Calculated properties

| Formula | Space group | Method | Remark | Result | observed |
|---|---|---|---|---|---|
| Cu<sub>2</sub>OF<sub>2</sub> | Fddd | derived from the RPA on the spins' coupling (on r²SCAN+U's orbitals) | - | RPA stabilization energy of the lowest antiferro- or ferrimagnetic order over FM 5.8 meV per magnetic atom | - |
| orthoferrite SmFeO3 | Pnma | HSE06 | 4f levels left out | computed band gap 3.62 eV | optical gap 2.06 eV |